formula; system; theory; force pulling the NH back (at 5.36 fs) [eV/Å]; force pulling the NH back (at 11.88 fs) [eV/Å]; force pulling the NH back (at 20.65 fs) [eV/Å]; force pulling the NH back (at 36.99 fs) [eV/Å]; force pulling the NH back (at 55.36 fs) [eV/Å]; force pulling the NH back (at 80.17 fs) [eV/Å]
GaN(101̄0) with one OH on each top Ga and one H on each top N; recoil ejection of NH from the surface, COM kick to NH along the outward normal, E_recoil = 8.318 eV, 3 N-Ga bonds to slab, group's N at depth 2.22 Å from topmost atom, A_cell = 0.99 nm², T = 0 K, one run; r2SCAN molecular dynamics; 5.36; 6.65; 3.24; 0.18; 0.68; 0.25